r2SCAN+rVV10 run on 2D SnSiSSe sheet with the SnS prototype structure, Si and S on the upper face and Sn and Se on the lower face, fixed-lattice homogeneous switching, at the TS (remark: not checked against measurements) finished: Sn–S bond length for Sn in 5-fold coordination = 2.49 Å, closest Sn–Se contact around 5-coordinate Sn = 2.80 Å, longest Sn–Se bond length (5-fold coordinated Sn) = 3.32 Å, Si–Se bond length for Si in 3-fold coordination = 2.36 Å, closest Si–S contact around 3-coordinate Si = 2.59 Å, longest Si–S bond length (3-fold coordinated Si) = 2.63 Å